First-principles data

According to ωB97M-V//r²SCAN+rVV10, the reaction Al(SCH3)* + F* + CH3SH(g) → Al(SCH3)2* + HF(g) at the added Al atom (originally bonded to 5 F) on α-AlF3(01-12) with one extra AlF3 formula unit (1.92 nm² cell) (remark: not checked against measurements) has a reaction energy of the ligand's uptake of 0.51 eV. At the r²SCAN+rVV10 level, the reaction Ga(CH3)2* + F* + CH4(g) → Ga(CH3)3* + HF(g) at the added Ga atom (originally bonded to 6 F) on (01-12) surface of GaF3 with one extra GaF3 unit (2.01 nm² cell) (remark: not checked against measurements; a state may be metastable) shows a reaction energy of the ligand's uptake of 2.03 eV. According to rev-vdW-DF2//r²SCAN+rVV10, the reaction Sn(acac)2* + F* + Hacac(g) → Sn(acac)3* + HF(g) at a top Sn atom (originally bonded to 5 O and 1 F) on fluorinated (110)-oriented rutile SnO2 with a surface fluorine concentration of 9.3 atoms nm⁻² (1.29 nm² cell) (remark: not checked against measurements; a state may be metastable; crowded by its periodic images; sensitive to the slab's thickness) has a reaction energy of the ligand's uptake of 0.50 eV. At the r²SCAN+rVV10 level, the reaction Ti* + CF3COOH(g) → Ti(CF3COO)* + H* (on O) at a top Ti atom (originally bonded to 5 O) on pristine rutile TiO2(110) (1.15 nm² cell) (remark: not checked against measurements; sensitive to the slab's thickness) shows a reaction energy of the ligand's uptake of -2.30 eV.